First-principles data

1. reaction Ir(C2H4)2(Cp)* + H* → Ir(C2H4)2* + CpH* on Ir(211): harmonic transition-state theory on RPBE//rev-vdW-DF2 (remark: a lower path, on which other bonds change too, may exist; the path's real top is probably higher; only an estimate, as no saddle converged) 300 °C reverse rate constant per site at unit coverages, log10(k/s⁻¹) -7.6
2. the reaction Ru(CH2CHCHCH2)(PhEt)* → Ru(CH2CHCHCH)(PhEt)* + H* on Ru(10-15), PhEt: ethylbenzene: harmonic transition-state theory on rev-vdW-DF2 (remark: this method missed its lab check on barriers; an adsorbate's ring lies on the surface, and has nearly left its metal) 300 °C reverse rate constant per site at unit coverages, log10(k/s⁻¹) -6.6